CdS (cadmium(II) sulfide) (space group P42/mnm, no. 136) by r2SCAN+SOC => valence-band spin splitting 0.00 meV, spin-splitting coefficient αVB 0.00 eV Å, CB spin splitting 0.00 meV, coefficient α of the linear-in-k spin splitting in the conduction band 0.00 eV Å
InO(OH) (indium oxide hydroxide) (space group P213, no. 198) by r2SCAN+SOC => valence-band spin splitting 5 meV, CB spin splitting 0.00 meV